In2Au4SbBi [Fmmm]
functional: GGA-PBEsol
computed electronic band gap: 0.0 eV

CaPbSeO6 [P312]
functional: HSE
volume: 13 A^3/atom